Computed values

- HfTi2NbSi8 in Amm2, orthorhombic, (001) plane strained biaxially by +3%: SevenNet-l3i5 (machine-learned potential) volume 15.5 Å³/atom
- ScFeCl6, sheet: PW91 largest spin moment on one atom 3.883 μB